Compound; System; Method; Remark; Result
near-interface V_O at Si(001)/SiO₂, interface model 2; 1.4 Å into the Si from interface 1, total charge 0, reaction: Si-Si + H2O → Si-OH + H-Si; HISS; "one path at one site in one model; may include a change elsewhere in the stack; not checked against measurements"; "energy of the initial state relative to the neutral site alone and H2O in the gas -0.01 eV; energy of the transition state relative to the neutral site alone and H2O in the gas 1.47 eV; energy of the final state relative to the neutral site alone and H2O in the gas -0.04 eV"
near-interfacial V_O in model 2 of an amorphous SiO₂/InGaZnO₄ bilayer, both layers amorphous; 1.8 Å into the amorphous SiO2 from interface 1, total charge 0, reaction: Si-Si + H2O → Si-OH + H-Si; HISS; "one path at one site in one model; the bonds that change differ from those named; may include a change elsewhere in the stack; not checked against measurements"; "energy of the initial state relative to the neutral site alone and H2O in the gas -0.34 eV; energy of the final state relative to the neutral site alone and H2O in the gas -2.90 eV"
regular silicon-silicon bond near the interface of SiO₂ on Si₀.₇₅Ge₀.₂₅(001) biaxially strained to match silicon; 1.6 Å into the Si0.75Ge0.25 from interface 1, total charge 0, reaction: among the atoms of Si-Si + H2O, a step that breaks Si-Si and O-H and forms Si-O, Si-H and Si-O; DFT-HSE06; "one path at one site in one model; not checked against measurements"; "energy of the initial state relative to the neutral site alone and H2O in the gas -0.05 eV; energy of the final state relative to the neutral site alone and H2O in the gas 0.26 eV"
non-defect In-O bond near the interface of a-InGaZnO₄ covered by a-Al₂O₃; 2.0 Å into the amorphous InGaZnO4 from interface 1, total charge 0, reaction: In-O + H2O → In-OH + H-O; DFT-r2SCAN; "one path at one site in one model; the bonds that change differ from those named; not checked against measurements"; "energy of the initial state relative to the neutral site alone and H2O in the gas -0.24 eV; energy of the transition state relative to the neutral site alone and H2O in the gas 0.02 eV; energy of the final state relative to the neutral site alone and H2O in the gas -0.40 eV"
regular Si-O bond near the interface of orthorhombic Hf0.5Zr0.5O2(100) on amorphous SiO2; 0.6 Å into the amorphous SiO2 from interface 1, total charge 0, reaction: among the atoms of Si-O + H2O, a step that breaks Hf-O, Hf-O and O-H and forms Hf-O and O-H; DFT-r2SCAN; "one path at one site in one model; not checked against measurements"; "energy of the initial state relative to the neutral site alone and H2O in the gas -1.05 eV; energy of the final state relative to the neutral site alone and H2O in the gas 0.44 eV"
non-defect Zn-O bond near the interface of a-InGaZn₄O₇ covered by a-HfO₂; 0.2 Å into the amorphous HfO2 from interface 1, total charge 0, reaction: among the atoms of Zn-O + H2O, a step that breaks O-Hf and O-H and forms Ga-O, Zn-O, Zn-O, O-Hf and O-H; DFT-HSE06; "one path at one site in one model; an end point may not be fully relaxed; not checked against measurements"; energy of the initial state relative to the neutral site alone and H2O in the gas 0.05 eV
regular Al-O bond near the interface of Al2O3 on As-terminated In0.5Ga0.5As(001); 1.0 Å into the amorphous Al2O3 from interface 1, the upper As-terminated (001) face of In0.5Ga0.5As against Al2O3, total charge 0, reaction: Al-O + H2O → Al-OH + H-O; HISS; "one path at one site in one model; the bonds that change differ from those named; the reactants have a lower arrangement; not checked against measurements"; energy of the initial state relative to the neutral site alone and H2O in the gas 0.47 eV
non-defect Si-O bond near the interface of a-SiO₂ covered by a-La₂O₃; 2.7 Å into the amorphous SiO2 from interface 1, total charge 0, reaction: Si-O + H2O → Si-OH + H-O; r²SCAN+rVV10; "one path at one site in one model; not checked against measurements"; "energy of the initial state relative to the neutral site alone and H2O in the gas 0.41 eV; energy of the final state relative to the neutral site alone and H2O in the gas -1.15 eV"
oxygen vacancy (V_O) in the vicinity of the GeO₂/Ge(001) interface; 0.6 Å into the amorphous GeO2 from interface 1, total charge 0, reaction: Ge-Ge + H2O → Ge-OH + H-Ge; RPBE; "one path at one site in one model; an end point may not be fully relaxed; may include a change elsewhere in the stack; the path dips below its start; not checked against measurements"; energy of the initial state relative to the neutral site alone and H2O in the gas 0.66 eV
regular Al-O bond near the interface of Al2O3 on Ga-terminated GaAs(001); 1.2 Å into the amorphous Al2O3 from interface 1, the upper cation-terminated (001) face of GaAs against Al2O3, total charge 0, reaction: Al-O + H2O → Al-OH + H-O; DFT-r2SCAN; "one path at one site in one model; not checked against measurements"; "energy of the initial state relative to the neutral site alone and H2O in the gas -0.61 eV; energy of the transition state relative to the neutral site alone and H2O in the gas 0.42 eV; energy of the final state relative to the neutral site alone and H2O in the gas 0.33 eV"
non-defect Zn-O bond near the interface of a-InGaZn₄O₇ covered by a-Al₂O₃; 0.2 Å into the amorphous Al2O3 from interface 1, total charge 0, reaction: Zn-O + H2O → Zn-OH + H-O; r²SCAN+rVV10; "one path at one site in one model; not checked against measurements"; "energy of the initial state relative to the neutral site alone and H2O in the gas 0.11 eV; energy of the transition state relative to the neutral site alone and H2O in the gas 1.50 eV; energy of the final state relative to the neutral site alone and H2O in the gas 0.21 eV"
near-interfacial V_O in Si₀.₇₅Ge₀.₂₅(001)/SiO₂/HfO₂ (Si₀.₇₅Ge₀.₂₅ pseudomorphic to Si); 0.3 Å into the Si0.75Ge0.25 from interface 1, the upper (001) face of Si0.75Ge0.25 against SiO2, total charge 0, reaction: Si-Si + H2O → Si-OH + H-Si; HISS; "one path at one site in one model; not checked against measurements"; "energy of the initial state relative to the neutral site alone and H2O in the gas -1.58 eV; energy of the transition state relative to the neutral site alone and H2O in the gas 1.95 eV; energy of the final state relative to the neutral site alone and H2O in the gas 0.03 eV"
O vacancy near the interface of a-SiO₂ on ML MoS₂; 2.5 Å into the amorphous SiO2 from interface 1, total charge 0, reaction: Si-Si + H2O → Si-OH + H-Si; HSE06+D3(BJ); "one path at one site in one model; the reactants have a lower arrangement; not checked against measurements"; energy of the initial state relative to the neutral site alone and H2O in the gas -0.54 eV
a regular Si-O bond near the interface of SiO2 on the polar faces of GaN; 1.3 Å into the amorphous SiO2 from interface 1, the Ga face, (0001), of GaN against SiO2, total charge 0, reaction: Si-O + H2O → Si-OH + H-O; HISS; "one path at one site in one model; an end point may not be fully relaxed; not checked against measurements"; energy of the initial state relative to the neutral site alone and H2O in the gas -1.42 eV
O vacancy near the interface of monoclinic HfO₂ with its (001) face on amorphous SiO₂; 6.0 Å into the amorphous SiO2 from interface 1, total charge 0, reaction: Si-Si + H2O → Si-OH + H-Si; DFT-r2SCAN; "one path at one site in one model; may include a change elsewhere in the stack; not checked against measurements"; "energy of the initial state relative to the neutral site alone and H2O in the gas -0.23 eV; energy of the transition state relative to the neutral site alone and H2O in the gas 1.58 eV; energy of the final state relative to the neutral site alone and H2O in the gas -0.89 eV"
non-defect Ga-O bond near the interface of a-In₃GaZn₂O₈ covered by a-Al₂O₃; 0.4 Å into the amorphous Al2O3 from interface 1, total charge 0, reaction: Ga-O + H2O → Ga-OH + H-O; RPBE; "one path at one site in one model; may include a change elsewhere in the stack; not checked against measurements"; "energy of the initial state relative to the neutral site alone and H2O in the gas 0.77 eV; energy of the transition state relative to the neutral site alone and H2O in the gas 1.79 eV"
O vacancy near the interface of HfO₂/SiO₂ on Si(001); 0.3 Å into the Si from interface 1, the upper (001) face of Si against SiO2, total charge 0, reaction: Si-Si + H2O → Si-OH + H-Si; r²SCAN+rVV10; "one path at one site in one model; not checked against measurements"; "energy of the initial state relative to the neutral site alone and H2O in the gas -1.84 eV; energy of the transition state relative to the neutral site alone and H2O in the gas 1.39 eV; energy of the final state relative to the neutral site alone and H2O in the gas -0.21 eV"
normal C-C bond near the interface between SiO₂ and the polar faces of 4H-SiC (model 4); 1.1 Å into the 4H-SiC from interface 1, the Si face, (0001), of 4H-SiC against SiO2, total charge 0, reaction: C-C + H2O → C-OH + H-C; DFT-r2SCAN; "one path at one site in one model; not checked against measurements"; "energy of the initial state relative to the neutral site alone and H2O in the gas 0.02 eV; energy of the transition state relative to the neutral site alone and H2O in the gas 3.38 eV; energy of the final state relative to the neutral site alone and H2O in the gas 1.68 eV"
non-defect Ga-O bond near the interface of a-InGa₃Zn₂O₈ covered by a-HfO₂; 1.6 Å into the amorphous InGa3Zn2O8 from interface 2, total charge 0, reaction: Ga-O + H2O → Ga-OH + H-O; RPBE; "one path at one site in one model; not checked against measurements"; "energy of the initial state relative to the neutral site alone and H2O in the gas 0.55 eV; energy of the transition state relative to the neutral site alone and H2O in the gas 3.11 eV; energy of the final state relative to the neutral site alone and H2O in the gas 0.64 eV"